{"compound": "monoclinic As3 Nb4 Sb3 Ta2", "space_group": "Cm", "method": "PET-OMAD-S (machine-learned potential)", "V/N [Å³ per atom]": 19.0}
{"compound": "Rb3NaS2", "space_group": "P-4m2", "method": "PBEsol0", "theoretical E_g [eV]": 3.38}
{"compound": "cubic tungsten(VI) sulfide (WS3)", "space_group": "Pm-3m", "system": "+1% uniaxial strain along [111], other dimensions held", "method": "PET-OMat-S (machine-learned potential)", "E_strained − E_unstrained [meV per atom]": 0.961, "stress along the uniaxial loading direction (positive for tension) [GPa]": 1.214}
{"compound": "C22H25Br2NO2S2Sn", "space_group": "P-1", "method": "RS-DDH", "theoretical E_g^dir [eV]": 3.511}